Computed values

Formula; Symmetry; Functional; Remark; Heat of formation [eV/atom]
ScInO3; I4/mcm; r2SCAN meta-GGA; doubtful: it includes the strain energy of another functional's geometry; -2.24
AlInSe₃; Cm, No. 8; r2SCAN meta-GGA; -; -0.78
Ni₈PtFe₃; Pmmm, No. 47; SevenNet-l3i5 (machine-learned potential); -; -0.10
Hf2GeSiO8; Pmmm; DFT-LDA; doubtful: it includes the strain energy of another functional's geometry; -3.05